At the MACE-MPA-0 (machine-learned potential) level, SiCO4 [P1] shows a V/N of 12.5 Å3/atom.
At the DFT (PBEsol) level, HgMg₅O₆ [P4/mmm] shows a ΔHf of -2.28 eV atom⁻¹.
At the HSE12s level, RuIrO4 [Cmmm] shows a V/N of 10.2 Å3/atom.
At the r2SCAN+rVV10+SOC level, AgAuSn₂ [P4/mmm] (on the lattice of AgInSn2) shows a near-Fermi-level density of states (DOS, window half-width ≈ 0.2 eV) of 0.426 states/eV per atom.
At the SevenNet-0 (machine-learned potential) level, CuLiSc₂Te₄ [I4̄2m] shows a lowest optical phonon frequency at Γ (imaginary shown as negative) of 38.30 cm-1.
At the DD-r2SCANH level, AlCl₆Cs₂Li [Fm3̄m] (+2.25% biaxial strain in the (111) plane) shows a calculated E_gap of 7.27 eV.
At the DFT (r2SCAN) level, AuGa₂La [R3̄m] shows a near-Fermi-level density of states (DOS, window half-width ≈ 0.2 eV) of 0.427 states/eV per atom, a mean carrier speed at the Fermi energy of 6.146 10⁵ m/s, a directionally averaged bare plasma frequency of 4.558 eV, a bare in-plane plasma frequency ωp,ab of 4.894 eV, a Drude plasma frequency for light polarized along c of 3.800 eV and a bulk resistivity × MFP, directional mean of 15.74 10⁻¹⁶ Ω m².
According to PET-MAD-S 1.6 (machine-learned potential), AgPdSn₂ [P4/mmm] has a lowest optical phonon frequency at Γ (imaginary shown as negative) of 28.75 cm-1.
According to r2SCAN+D3(BJ), K₂PRb [Fm3̄m] has an electron effective mass of 0.21 m_0.
According to HISS, NbRh₅ [Cmmm] (+2.4% biaxial strain in the (001) plane) has a V/N of 14.3 Å3/atom.
At the r2SCAN+SOC level, Na₄P₂Sr [R3̄m] shows a reciprocal of the direction-averaged inverse hole effective mass of 0.722 m_0.
At the AM05 level, Pb₂SrTe₃ [P3̄m1] shows a reciprocal of the direction-averaged inverse hole effective mass of 0.222 m_0.
According to DFT (PBEsol), PbPtS₃Se [C2/m] has a V/N of 24.2 Å3/atom.
According to hybrid DFT (HSE06), N₂SeZr₂ [P6₃/mmc] (-0.5% biaxial strain in the (0001) plane) has a lowest optical phonon frequency at Γ (imaginary shown as negative) of 72.92 cm-1.
According to PET-OMat-S (machine-learned potential), AsMg₄P₂Rb [P4/mmm] has a V/N of 25.4 Å3/atom.
According to PET-OMAD-S (machine-learned potential), NbSi [Cmcm] has a bulk modulus B0 of 170 GPa.
According to hybrid DFT (HSE06), CuNb₂ [Fmmm] (remark: without LO-TO splitting) has a highest optical phonon frequency at Γ of 206 cm-1.
According to vdW-DF-cx+SOC, S₃SeTiV [Cm] has a near-Fermi-level density of states (DOS, window half-width ≈ 0.2 eV) of 0.545 states/eV per atom, a highest spin moment of any atom of 0.884 μ_B and a max. abs. orbital moment on a single atom of 0.016 μ_B.
According to DFT (r2SCAN), rock-salt MgS [Fm-3m] has an energy difference ΔE with respect to the P42/mnm phase of -49.74 meV per atom.
According to DFT (LDA), CaFe₂Si₂ [Fmmm] has a V/N of 14.5 Å3/atom.
At the r2SCAN+SOC level, MnP-type GePt [Pnma] shows a near-Fermi-level density of states (DOS, window half-width ≈ 0.2 eV) of 0.244 states/eV per atom.
According to r2SCAN+rVV10+SOC, Ag₂AsBiSc₄Se₄ [C222] (remark: doubtful) has an electron effective mass of 1.06 m_0.
According to DFT (r2SCAN), AsGa₂InN₂ [Imm2] (-1.5% biaxial strain in the (001) plane) has a maximum first-shell bond length around arsenic of 2.556 Å and a strain perpendicular to the (001) plane of 1.945 %.
According to DFT (PBEsol), CuIn₃La₄ [Pmm2] (-1% uniaxial strain along [010]) (remark: without LO-TO splitting) has a highest optical phonon frequency at Γ of 168 cm-1.